Formula; Symmetry; Theory; Average volume per atom [A^3/atom]
Cu3Pd13S7; R3m; r2SCAN meta-GGA; 15.4